Computed values

Task: estimate the r2SCAN+U result for NiNb2O6(11-1) (P2_1/c).
Answer: surface energy γ 1.0 J/m²

Q: What does G0W0 from r2SCAN give for Pt2Ag4Ga (I4/mmm)?
A: The τe at 2 eV (G₀W₀) is 14.4 fs, the hot-electron inelastic mean free path at 2 eV calculated with G0W0 is 17.9 nm, the hot-electron inelastic mean free path at 5 eV calculated with G0W0 is 3.6 nm, the τh at 2 eV (G₀W₀) is 16.0 fs and the inelastic mean free path (IMFP) of 2 eV holes from G₀W₀ is 5.2 nm.

Q: What does DFT (r2SCAN) give for ScTi4B6C2 (R-3m)?
A: The V/N is 9 Å^3/atom.

Q: What does DFT (r2SCAN) give for Ho6WO12(0001) (R-3) (remark: 4f levels left out)?
A: The IP is 6.2 eV.

Q: What does HSE06 with spin-orbit coupling where it matters, averaged at 300 K, over all directions give for AlGeO3 (P-31m) (carriers: both)?
A: The ⟨mh*⟩ (HSE06) is 0.70 mₑ.

Task: estimate the DFT (r2SCAN) result for In6WO12 (R-3).
Answer: shear modulus G 70 GPa and Young's modulus of elasticity 184 GPa

Task: estimate the DFT (r2SCAN) result for NaBaBr3(130) (Cmcm).
Answer: IP 6.3 eV

Q: What does hybrid DFT (HSE06) give for SnSe2 (P-3m1)?
A: The formation energy is -0.4 eV atom⁻¹.
As measured, it has a formation enthalpy of -124.7 kJ/mol (298 K).

Task: estimate the DFT (r2SCAN) result for Hf2AuC (P6_3/mmc).
Answer: V/N 16 Å^3/atom

Task: estimate the DFT (r2SCAN) result for K2Cu3(SeO3)4 (P-1) (remark: the magnetic order is undecided).
Answer: highest magnetic moment on any atom 0.67 μ_B, μ0M 0.03 T and lowest energy among non-FM spin configurations, referenced to FM -8 meV per magnetic atom

Task: estimate the Boltzmann equation in PET-MAD, on a structure that the potential relaxed and DFT didn't result for Cs2BaW2O8 (C2/c) (temperature: 300).
Answer: mode-averaged relative phonon linewidth ⟨Γ/ω⟩ (MLFF + BTE, 300 K) 11.93 %

Q: What does r2SCAN+rVV10 give for Ag2In2TeS3 (C2)?
A: The mass density is 5.29 g cm⁻³, the energy relative to competing phases is 43 meV atom⁻¹ and the E_coh per atom is 3.40 eV atom⁻¹.

Task: estimate the DFT (r2SCAN) result for CaNd3Te4 (Pm-3m).
Answer: width of the transparency window above the lowest plasmon 0.00 eV, width of the photon-energy range with indefinite permittivity 0.00 eV, chroma C* 28, L* value 36, a* (redness/greenness) 19 and colour coordinate b* -20

Q: What does DFT (r2SCAN) give for Heusler Fe2TiGe (temperature: 600, doping: 21)?
A: The Fermi surface complexity factor at an electron concentration of 10²¹ cm⁻³ and 600 K is 4.9, the peak σS² along the most favorable axis relative to σS² along the least favorable axis at equal n-type doping (600 K) is 1.0, the p-type Fermi surface complexity factor Nv*K* (10²¹ cm⁻³, 600 K) is 1.9 and the p-type power factor anisotropy at 600 K (best-axis peak over worst-axis value at the same doping) is 1.0.

Q: What does r2SCAN+D4 give for GeTe(130) (Cmc2_1)?
A: The surface energy γ is 0.3 J/m².

Task: estimate the DFT (r2SCAN) result for NbPtGa (F-43m).
Answer: bulk elastic modulus 182 GPa